When the reaction of H$_3$PO$_4$ with Si(OH)$_3$(NHSiF$_3$) in aqueous solution to form Si(OH)$_3$(NH$_2$) and SiF$_3$(OP(O)(OH)$_2$) (un-ionized molecules at 1 M in pure water, without explicit solvation) is calculated with ωB97M-V/SMD//B3LYP-D4 (remark: checked against only a few measurements), the free-energy change ΔG from reactants to products at 25 °C is -6.9 kJ/mol and the ΔE$_{elec}$ of reaction is -4.9 kJ/mol. We ran PBE0-D3(BJ)/SMD//B3LYP-D4 on the aqueous reaction HF + SiF3(OAl(OH)2(H2O)) → SiF4 + Al(OH)3(H2O) (undissociated molecules at 1 mol/L in pure water, no explicit solvent) (remark: checked against only a few measurements; the continuum hydrates HF too weakly) and found that its free-energy change ΔG from reactants to products at 25 °C is 17.3 kJ/mol. We ran LC-ωPBE-D3(BJ)/SMD//B3LYP-D4 on the reaction S(O)$_2$(OH)(OOH) + GeH(GeH$_3$)$_3$ → H$_2$SO$_4$ + Ge(OH)(GeH$_3$)$_3$ in aqueous solution (un-ionized molecules at 1 M in pure water, without explicit solvation) (remark: checked against only a few measurements) and found that its free-energy change ΔG from reactants to products at 25 °C is -373.9 kJ/mol. When the aqueous-phase reaction H$_2$O + SiF$_3$(Ge(SiH$_3$)$_3$) → SiF$_3$(OH) + GeH(SiH$_3$)$_3$ (un-ionized molecules at 1 M in pure water, without explicit solvation) is calculated with LC-ωPBE-D3(BJ)/SMD//B3LYP-D4 (remark: checked against only a few measurements), the free-energy change ΔG from reactants to products at 25 °C is -82.8 kJ/mol. When H$_2$O + TiF$_3$(OSi(OH)$_3$) → Si(OH)$_4$ + TiF$_3$(OH) (in water) (un-ionized molecules at 1 M in pure water, without explicit solvation) is calculated with PBE0-D3(BJ)/SMD//B3LYP-D4 (remark: checked against only a few measurements), the free-energy change ΔG from reactants to products at 25 °C is 1.4 kJ/mol. When the reaction S(O)$_2$(OH)(OOH) + GeH$_3$(GeH$_3$) → H$_2$SO$_4$ + GeH$_3$(OGeH$_3$) in aqueous solution (un-ionized molecules at 1 M in pure water, without explicit solvation) is calculated with PBE0-D3(BJ)/SMD//B3LYP-D4 (remark: checked against only a few measurements), the free-energy change ΔG from reactants to products at 25 °C is -352.4 kJ/mol. When the reaction of SiF$_3$(NHBH$_2$) with H$_3$PO$_4$ in aqueous solution to form BH$_2$(NH$_2$) and SiF$_3$(OP(O)(OH)$_2$) (un-ionized molecules at 1 M in pure water, without explicit solvation) is calculated with DLPNO-CCSD(T)/CBS//B3LYP-D4 plus ωB97M-V/SMD solvation (remark: checked against only a few measurements), the free-energy change ΔG from reactants to products at 25 °C is -32.2 kJ/mol. We ran LC-ωPBE-D3(BJ)/SMD//B3LYP-D4 on the reaction HCl + Hf(OH)$_3$(OHfF$_3$) → HfF$_3$Cl + Hf(OH)$_4$ in aqueous solution (un-ionized molecules at 1 M in pure water, without explicit solvation) (remark: checked against only a few measurements) and found that its free-energy change ΔG from reactants to products at 25 °C is -1.1 kJ/mol. We ran ωB97M-V/SMD//B3LYP-D4 on the reaction Br$_2$ + Cd(OH)(TeH)(H$_2$O)$_2$ → TeHBr + CdBr(OH)(H$_2$O)$_2$ in aqueous solution (un-ionized molecules at 1 M in pure water, without explicit solvation) (remark: checked against only a few measurements) and found that its free-energy change ΔG from reactants to products at 25 °C is -153.3 kJ/mol and its ΔE$_{elec}$ of reaction is -152.8 kJ/mol. We ran LC-ωPBE-D3(BJ)/SMD//B3LYP-D4 on H2O2 + Al(OH)2(OAlCl2(H2O))(H2O) → AlCl2(OOH)(H2O) + Al(OH)3(H2O) in aqueous solution (undissociated species, c = 1 mol/L, pure H2O as implicit solvent only) (remark: checked against only a few measurements) and found that its free-energy change ΔG from reactants to products at 25 °C is 63.2 kJ/mol. We ran LC-ωPBE-D3(BJ)/SMD//B3LYP-D4 on the reaction HF + Si(OH)$_3$(SiH$_2$SiH$_3$) → SiF(OH)$_3$ + Si$_2$H$_6$ in aqueous solution (un-ionized molecules at 1 M in pure water, without explicit solvation) (remark: checked against only a few measurements; the continuum hydrates HF too weakly) and found that its free-energy change ΔG from reactants to products at 25 °C is -145.6 kJ/mol. We ran r²SCAN-D4/SMD//B3LYP-D4 on the aqueous reaction HOOCCOOH + Al(OH)2(NHAl(OH)2(H2O))(H2O) → Al(OH)2(OC(O)(C(O)(OH)))(H2O) + Al(OH)2(NH2)(H2O) (un-ionized molecules at 1 M in pure water, without explicit solvation) (remark: checked against only a few measurements) and found that its free-energy change ΔG from reactants to products at 25 °C is -55.8 kJ/mol.